Computed values

Calculations on CaCu5-type Fe₅Y (101̄0) (space group P6/mmm) with RPBE (remark: on the Fe side of (10−10), next to Fe) yield a barrier to splitting gaseous CH4 in RPBE of 0.947 eV, a transition-state energy for splitting CH4 in RPBE of 0.95 eV and an energy of CH4's fragments side by side in RPBE of 0.11 eV.
Calculations on RuNi₂Sc₈ (201) (space group C2/m) with RPBE (remark: on (201), next to Sc) yield a barrier to splitting gaseous CH4 in RPBE of 0.882 eV and a transition-state energy for splitting CH4 in RPBE of 0.88 eV.
With RPBE, we obtain for the (10-10) surface of Sc5Ge3 (space group P63/mcm) (remark: on the Sc side of (10−10), nearest to Sc) a barrier to splitting gaseous CH4 in RPBE of 0.46 eV, a transition-state energy for splitting CH4 in RPBE of 0.46 eV and an energy of CH4's fragments side by side in RPBE of -1.13 eV.
With RPBE, we obtain for the (10-10) surface of AcMg6Zn4 (space group P-6m2) (remark: on the Ac side of (10−10), C next to Ac, H to Ac and Zn) a barrier to splitting gaseous CH4 in RPBE of 1.21 eV and a transition-state energy for splitting CH4 in RPBE of 1.21 eV.
With RPBE, we obtain for Pt₃Ge (101) (space group I4/mcm) (remark: on (101), next to Pt) a barrier to splitting gaseous CH4 in RPBE of 1.002 eV, a transition-state energy for splitting CH4 in RPBE of 1.00 eV and an energy of CH4's fragments side by side in RPBE of 0.41 eV.
With RPBE, we obtain for AlFe (110) (space group P4/mmm) (remark: on (110), next to Fe) a barrier to splitting gaseous CH4 in RPBE of 1.557 eV and a transition-state energy for splitting CH4 in RPBE of 1.56 eV.
Calculations on Ni₇Ta₃ (011̄) (space group P1̄) with RPBE (remark: on (01−1), next to Ni) yield a barrier to splitting gaseous CH4 in RPBE of 0.775 eV and a transition-state energy for splitting CH4 in RPBE of 0.77 eV.
With RPBE, we obtain for marcasite-type NiSe₂ (010) (remark: on (010), next to Ni) a barrier to splitting gaseous CH4 in RPBE of 2.27 eV and a transition-state energy for splitting CH4 in RPBE of 2.27 eV.
With RPBE, we obtain for Ga₇Cu₅Sc (001) (space group Imm2) (remark: on the ScGa4 side of (001), C next to Sc, H to Ga and Sc) a barrier to splitting gaseous CH4 in RPBE of 1.549 eV, a transition-state energy for splitting CH4 in RPBE of 1.55 eV and an energy of CH4's fragments side by side in RPBE of 1.37 eV.
Calculations on Ir₂Bi₂O₇ pyrochlore (111) with RPBE (remark: on the second side of (111), C next to Ir, H to Ir and O) yield a barrier to splitting gaseous CH4 in RPBE of 1.012 eV and a transition-state energy for splitting CH4 in RPBE of 1.01 eV.
Calculations on PdTa (110) (space group P4/nmm) with RPBE (remark: on (110), next to Ta) yield a barrier to splitting gaseous CH4 in RPBE of 0.746 eV, a transition-state energy for splitting CH4 in RPBE of 0.75 eV and an energy of CH4's fragments side by side in RPBE of -0.61 eV.